Within B3LYP, Ba7PbW8O32 [I-4] is found to have a computed VBM–CBM gap of 6.07 eV.
Ga4TiO8 [C2/m] was studied in an optimally tuned hybrid with spin-orbit coupling, where its computed VBM–CBM gap equals 4.94 eV.